{"formula": "Na2ScSbSe3S", "sg": "Pm", "xc": "GGA-PBEsol", "hole mass (harmonic mean over directions) [m_e]": 0.710, "shear modulus (Hill average) [GPa]": 27.31, "Young's modulus (Hill average) [GPa]": 67.97, "highest zone-centre vibration of the computed cell [cm⁻¹]": 270.2, "energy of mixing from Na2ScSbSe4 and Na2ScSbS4 in the P2/m structure [meV/atom]": 3.268, "Poisson's ratio (Hill average)": 0.244}
{"formula": "cesium rubidium palladium hydride (Cs3RbPd2H8)", "sg": "P-4, No. 81", "xc": "WC", "remark": "doubtful", "hole mass (harmonic mean over directions) [m_e]": 8.339}
{"formula": "mercury zinc selenide (HgZn2Se3)", "sg": "Cc, No. 9", "xc": "r²SCAN", "hole mass (harmonic mean over directions) [m_e]": 0.202}
{"formula": "Cs2 I4 Te1", "sg": "I4/mmm, No. 139", "xc": "GGA-PBEsol", "hole mass (harmonic mean over directions) [m_e]": 3.461, "shear modulus (Hill average) [GPa]": 4.69, "Young's modulus (Hill average) [GPa]": 11.68, "elastic constant C11 [GPa]": 14.66, "elastic constant C12 [GPa]": 4.31}
{"formula": "RbKCaH4", "sg": "I4mm", "xc": "r²SCAN", "remark": "doubtful", "hole mass (harmonic mean over directions) [m_e]": 2.136}
{"formula": "cesium rubidium strontium antimonide (CsRbSr2Sb2)", "sg": "P4mm, No. 99", "xc": "PBEsol+D3(BJ)", "hole mass (harmonic mean over directions) [m_e]": 0.763}
{"formula": "I2 Mg2 Se1", "sg": "R-3m, No. 166", "xc": "LDA", "hole mass (harmonic mean over directions) [m_e]": 0.562}
{"formula": "S2 Se1 Te2 Zn5", "sg": "R3m, No. 160", "xc": "N12", "hole mass (harmonic mean over directions) [m_e]": 0.262}
{"formula": "Be1 Cl6 Ge1 K1 Na1", "sg": "R3, No. 146", "xc": "optB86b-vdW", "hole mass (harmonic mean over directions) [m_e]": 3.861}
{"formula": "scandium carbide (Sc4C3)", "sg": "I-43d, No. 220", "xc": "r²SCAN", "hole mass (harmonic mean over directions) [m_e]": 0.173, "shear modulus (Hill average) [GPa]": 70.14, "Young's modulus (Hill average) [GPa]": 175.8, "elastic constant C11 [GPa]": 222.8, "elastic constant C12 [GPa]": 66.46, "elastic constant C44 [GPa]": 65.26}
{"formula": "KHg2AlS4", "sg": "I222", "xc": "GGA-PBEsol", "hole mass (harmonic mean over directions) [m_e]": 1.386, "shear modulus (Hill average) [GPa]": 12.21, "Young's modulus (Hill average) [GPa]": 31.45, "Poisson's ratio (Hill average)": 0.288, "longitudinal speed of sound in a polycrystal [km/s]": 2.896}
{"formula": "MgZnGeSiO6", "sg": "Cc", "xc": "GGA-PBEsol", "remark": "doubtful", "hole mass (harmonic mean over directions) [m_e]": 3.737}